Calculated properties

Pt3S2TeSe3, 2D form by PBEsol -> energy of mixing from Pt3S2Se4 and Pt3S2Te4 as such sheets 5.771 meV/atom